Within r2SCAN + SOC, Ca3Al2TiO8 [P21] is found to have a SOC-induced valence-band spin splitting of 0.00 meV and a conduction band spin-splitting energy of 0.00 meV. TlAg<sub>2</sub>MnCl<sub>6</sub> [#1] was studied in HSE06 hybrid DFT, where its calculated band gap E<sub>g</sub> equals 0.00 eV. Within r2SCAN meta-GGA, Y<sub>2</sub>Ir<sub>3</sub>Cu [#166] is found to have an Y 4d orbital occupancy per atom of 2.2, an E<sub>F</sub>-referenced center of mass of the occupied Y 4d partial DOS of -2.90 eV, an Ir 5d orbital occupancy per atom of 8.0, an E<sub>F</sub>-referenced center of mass of the occupied Ir 5d partial DOS of -2.89 eV, a Cu 3d orbital occupancy per atom of 9.6 and an E<sub>F</sub>-referenced center of mass of the occupied Cu 3d partial DOS of -3.39 eV. TaMoCN [#44] was studied in r2SCAN meta-GGA (remark: metallic, and in good metals electrons carry most of the heat), where its Pugh's ratio B/G equals 1.35, its compressional wave velocity equals 7.75 km s⁻¹, its transverse sound velocity equals 4.73 km s⁻¹, its mean sound velocity v<sub>m</sub> equals 5.22 km s⁻¹, its T<sub>D</sub> equals 708 K and its κ<sub>L</sub>,min equals 2.0 W/(m K). Within r2SCAN+U, Ca5Cr3O12 [Pnma] is found to have a magnetic moment per atom of 0.20 μB per atom. PaHSe [#187] was studied in r2SCAN meta-GGA, where its shortest Pa–H distance equals 2.25 Å and its shortest Pa–Se distance equals 3.03 Å. Within r2SCAN meta-GGA, La<sub>2</sub>Fe<sub>3</sub>Al<sub>9</sub> [#15] is found to have an E<sub>f</sub> of -0.29 eV atom⁻¹. Within r2SCAN+rVV10, Ca<sub>2</sub>AcSnN [#123] is found to have an ε<sub>2</sub>^inter(3 eV) of 13 and an ε<sub>2</sub>^inter(5 eV) of 5.5. Within r2SCAN meta-GGA, ScNi<sub>2</sub>B<sub>2</sub> [#139] is found to have a volume per atom of 10.1 Å³/atom. bismuth chromite [#161] was studied in r2SCAN+U, where its E_above_hull equals 18 meV per atom, its crystallographic density D<sub>x</sub> equals 8.58 g/cm³ and its formation energy with SOC equals -1.760 eV atom⁻¹. In the lab, BiCrO3 (perovskite, C2/c) shows a density of 8.715 g/cm³ (from unit-cell volume). CaRhZn<sub>4</sub> [#51] was studied in r2SCAN meta-GGA, where its ε<sub>1</sub> at 633 nm equals -13 and its ε″(633 nm) equals 15. Within r2SCAN meta-GGA, Li2LaYSe4 [P2/m] is found to have a valence-band separation E<sub>v1</sub> − E<sub>v2</sub> of 0.12 eV. C12H8Br2GeN2 [C2/c] was studied in r2SCAN+rVV10, where its Ge 4p orbital occupancy per atom equals 1.5, its centre of gravity of the occupied Ge 4p states with respect to the top of the valence band equals -2.92 eV, its C 2p orbital occupancy per atom equals 2.6, its centre of gravity of the occupied C 2p states with respect to the top of the valence band equals -5.52 eV, its Br 4p orbital occupancy per atom equals 5.5 and its centre of gravity of the occupied Br 4p states with respect to the top of the valence band equals -1.26 eV. Ta2Mn3Fe [R-3m] was studied in r2SCAN meta-GGA, where its electronic density of states at the Fermi level N(E<sub>F</sub>) equals 0.89 per eV per atom. KGaAl<sub>2</sub>Br<sub>8</sub> [#148] was studied in HSE06 hybrid DFT, where its calculated band gap E<sub>g</sub> equals 4.62 eV. zirconia [#85] was studied in r2SCAN + SOC, where its SOC-induced valence-band spin splitting equals 0.00 meV, its valence-band spin-splitting coefficient α equals 0.00 eV Å, its conduction band spin-splitting energy equals 0.00 meV and its spin-splitting coefficient α for conduction electrons equals 0.00 eV Å. Within HSE06 hybrid DFT, CoIrO4 [Cmmm] is found to have a calculated band gap E<sub>g</sub> of 0.64 eV. Within r2SCAN meta-GGA, LaB2C2 [I4/mcm] is found to have a mean Bader charge on lanthanum atoms of 1.69 e, a mean Bader charge on boron atoms of 1.71 e and a mean Bader charge on carbon atoms of -2.55 e. Within r2SCAN meta-GGA, CaRh<sub>2</sub>PdGa<sub>4</sub> [#166] is found to have a calcium 3d density of states at the Fermi energy per eV per calcium atom of 0.35, a rhodium 4d density of states at the Fermi energy per eV per rhodium atom of 0.59, a palladium 4d density of states at the Fermi energy per eV per palladium atom of 0.26, a gallium 4s density of states at the Fermi energy per eV per gallium atom of 0.052 and a gallium 4p density of states at the Fermi energy per eV per gallium atom of 0.34. Ba<sub>3</sub>CeHf<sub>2</sub>O<sub>9</sub> [#164] was studied in r2SCAN meta-GGA, where its shortest Hf–O distance equals 2.07 Å, its shortest Ce–O distance equals 2.23 Å and its shortest Ba–O distance equals 3.00 Å. Within HSE06 hybrid DFT, europium(II,III) sulfide [#220] is found to have a calculated band gap in one spin channel of 3.64 eV. Within r2SCAN meta-GGA, Ca<sub>2</sub>Pt<sub>4</sub>Ge<sub>3</sub>Sb [#115] is found to have an unscreened Drude plasma energy of 4.61 eV, a lowest bare plasma energy over all polarisations of 2.28 eV, a lowest bulk plasmon energy of 14.63 eV, a LSPR quality factor −ε′/ε″ (λ = 633 nm) of 0.69, a solar energy absorption of an opaque layer of 37 % and a VLT (10 nm film) of 37 %. Within r2SCAN meta-GGA, ScCu<sub>2</sub>Ga<sub>3</sub> [#71] is found to have a σ<sub>abs</sub>/V for a small spherical nanoparticle in water at λ = 400–700 nm of 12 μm²/μm³ and a σ<sub>abs</sub>/V for a small spherical nanoparticle in water at λ = 700–1350 nm of 3.7 μm²/μm³. SmCo2Ge2 [I4/mmm] was studied in r2SCAN meta-GGA, where its modulus of rigidity equals 73.4 GPa, its elastic modulus (E) equals 182 GPa, its Poisson's coefficient ν equals 0.24, its crystallographic density D<sub>x</sub> equals 8.44 g/cm³, its bulk modulus B equals 118 GPa and its universal anisotropy index (5G_V/G<sub>R</sub> + K<sub>V</sub>/K<sub>R</sub> − 6) equals 0.17. Within r2SCAN + SOC, Sr2CuO2I [R-3m] is found to have a SOC-induced valence-band spin splitting of 0.00 meV, a valence-band spin-splitting coefficient α of 0.00 eV Å, a conduction band spin-splitting energy of 0.00 meV and a spin-splitting coefficient α for conduction electrons of 0.00 eV Å. Within r2SCAN+U, manganese metavanadate [#15] is found to have a saturation magnetization of 0.46 T. Cu2CeBa2Se5 [C2/m] was studied in HSE06 hybrid DFT, where its calculated min. direct gap equals 1.32 eV, its calculated band gap including spin-orbit coupling equals 0.91 eV and its calculated E<sub>g</sub>^dir (with SOC) equals 1.15 eV. Within r2SCAN meta-GGA, PuO<sub>2</sub>Cl<sub>2</sub> [#62] is found to have an E_above_hull of 0.0 meV per atom, a cohesive energy per atom of 4.52 eV atom⁻¹, a crystallographic density D<sub>x</sub> of 5.33 g/cm³ and a formation energy with SOC of -2.271 eV atom⁻¹. Within r2SCAN meta-GGA, Zr<sub>3</sub>NiRhAuAl<sub>3</sub> [#174] is found to have a modulus of rigidity of 73.8 GPa, an elastic modulus (E) of 190 GPa, a Poisson's coefficient ν of 0.29, a crystallographic density D<sub>x</sub> of 7.65 g/cm³, a bulk modulus B of 150 GPa and a universal anisotropy index (5G_V/G<sub>R</sub> + K<sub>V</sub>/K<sub>R</sub> − 6) of 0.54. Within r2SCAN meta-GGA, La6Ru2Pd [C2/m] is found to have an ε<sub>2</sub>^inter(0.5 eV) of 48, an ε<sub>2</sub>^inter(0.75 eV) of 30, an ε<sub>2</sub>^inter(1 eV) of 25, an ε<sub>2</sub>^inter(1.25 eV) of 22, an ε<sub>2</sub>^inter(1.5 eV) of 18 and an ε<sub>2</sub>^inter(2 eV) of 19. Within r2SCAN meta-GGA, ScPt<sub>5</sub>B [#123] is found to have an unsigned quadrupole coupling constant (QCC) of B of 0.240 MHz and a highest nuclear quadrupole resonance frequency of boron of 0.120 MHz. CaHfZn [#129] was studied in r2SCAN meta-GGA, where its 450 nm reflectance equals 51 %, its 550 nm reflectance equals 51 %, its 633 nm reflectance equals 57 % and its 650 nm reflectance equals 59 %.